First-principles data

LiZnPTeSe3 (space group P1) was studied in PET-OMAD-S (machine-learned potential), where its shear modulus (Hill average) equals 10.77 GPa, its Young's modulus (Hill average) equals 27.92 GPa, its highest zone-centre vibration of the computed cell equals 414.4 cm⁻¹, its energy of mixing from LiZnPTe4 and LiZnPSe4 in the I-4 structure equals 1.413 meV/atom, its Poisson's ratio (Hill average) equals 0.296 and its longitudinal speed of sound in a polycrystal equals 2.931 km/s.